Simulation summary

Within PBE, ordered Sc₀.₅In₀.₅N (Cmmm, No. 65) is found to have a volume of 12.3 Å³/atom.

MoTi₄N₅ (R-3m, No. 166) (+2% biaxial strain parallel to (0001)) was studied in PBE, where its volume equals 9.9 Å³/atom.

Within WC, NbW₂CrC₄ (Pmm2, No. 25) is found to have a volume of 10.1 Å³/atom.

Within PBEsol, Fe2Pt3Ni3 (P4mm) (-0.75% biaxial strain in the (001) plane) is found to have a volume of 12.5 Å³/atom.

BiNaTe₂ (P4/mmm, No. 123) was studied in PET-OMat-S (machine-learned potential), where its volume equals 32.2 Å³/atom.

Within PBE, LiNbO3-type zinc tin trioxide is found to have a volume of 12.0 Å³/atom.

Within PBEsol, SnCa₆GeO₂ (I4/mmm, No. 139) is found to have a volume of 21.1 Å³/atom.

ordered Sn₀.₃₁₂₅Si₀.₆₈₇₅ (Pm, No. 6) was studied in r2SCAN, where its volume equals 24.2 Å³/atom.

Hf₂LaNaO₆ (P4/mmm, No. 123) was studied in optB88-vdW, where its volume equals 13.7 Å³/atom.

Pd₄Y₃ (R-3, No. 148) was studied in MEAM (force field), where its volume equals 20.3 Å³/atom.

Within AM05, Zn₂PdTi (Fm-3m, No. 225) (+2.4% uniaxial deformation along [110]) is found to have a volume of 13.9 Å³/atom.

Within EAM (force field), PtCoFe₂ (Cmcm, No. 63) is found to have a volume of 11.6 Å³/atom.

Al₃PtRu₄Ti₂ (R3m, No. 160) (+1.5% uniaxial deformation along [0001]) was studied in r2SCAN+rVV10, where its volume equals 13.9 Å³/atom.

Pb₄SSeTe₂ (C2/m, No. 12) (-0.75% uniaxial deformation along [100]) was studied in LDA, where its volume equals 29.2 Å³/atom.

Within PET-OMat-S (machine-learned potential), Al₂V₃N (P4₁32, No. 213) is found to have a volume of 12.1 Å³/atom.

AgSbCl₄ (P-1, No. 2) was studied in vdW-DF-C09, where its volume equals 23.8 Å³/atom.